Q: What does DFT-r2SCAN give for AlGa4IrSc (P4/mmm)?
A: The cell volume per atom is 17.0 Å3/atom.

Task: estimate the DFT-r2SCAN result for Zn2NiZr6 (P-62m).
Answer: cell volume per atom 19.8 Å3/atom

Task: estimate the DFT-r2SCAN result for In2Ag7Mg2 (Imm2).
Answer: cell volume per atom 19.1 Å3/atom

Task: estimate the r2SCAN+rVV10 result for HgAs (R-3m).
Answer: cell volume per atom 27.0 Å3/atom